DFT results

| Compound | Symmetry | System | Method | Remark | Voronoi atomic spin population ρ [electrons] |
|---|---|---|---|---|---|
| diamond cubic silicon | #227 | Ge–vacancy pair, charge +1, spin 1/2, about Cs symmetry, nucleus: Si with 3 Si at 2.34 to 2.37 Å, 3.86 Å from the atom with the most spin, mean of 2 alike | PBEsol on HSE06 geometries | sensitive to the k-mesh | 0.018 |
| 4H-SiC | P63mc | Ni on Si's site, 4H polytype, charge -1, spin 3/2, on the hexagonal site of Si, about C3v symmetry, nucleus: Ni with 4 C at 1.97 to 1.99 Å, part of the defect and with the most spin | DD-PBE0 on HSE06 geometries | - | 1.625 |